With PBEsol, we obtain for Hf4InC2As (P-6m2) a calculated band gap of 0.0 eV.
Calculations on Cu2 In1 Rh1 Sc4 (R$\bar{3}$m) (pressurized to 8 GPa) with PBEsol yield a calculated band gap of 0.0 eV.
Calculations on CrRu2MgZn (Pmmn) with PBEsol yield a calculated band gap of 0.0 eV.
With MS-PBEl, we obtain for TiTaRe2Mo2 (Imm2) a calculated band gap of 0.0 eV.
With MS2, we obtain for Ge2 Mo1 Te4 (C2/m) a calculated band gap of 0.0 eV.
With PBEsol, we obtain for Mn2Fe4CoNi5 (Pmm2) (+1% uniaxial strain along [010]) a calculated band gap of 0.0 eV.
Calculations on Mo1 Pt4 Ta1 (Pmmm) (lattice parameters set to VMoPt$_4$ values) with r2SCAN yield a calculated band gap of 0.0 eV.
Calculations on Be3 Mg1 Se4 (P$\bar{4}$3m) ((001) plane strained biaxially by -1.5%) with B1WC yield a calculated band gap of 3.4 eV.
Calculations on Cd1 Mg2 Se4 Sn1 (Pmm2) with HSE06 yield a calculated band gap of 0.0 eV.
With LDA, we obtain for Cu1 Np1 Se2 (P2$_1$/c) a calculated band gap of 0.0 eV.
Calculations on Ag5Se2Cl (C2/m) (+2.4% biaxial strain in the (001) plane, other dimensions held) with r2SCAN0 yield a calculated band gap of 2.4 eV.
Calculations on C9H7N3OSe (P-1) with LDA yield a calculated band gap of 2.0 eV.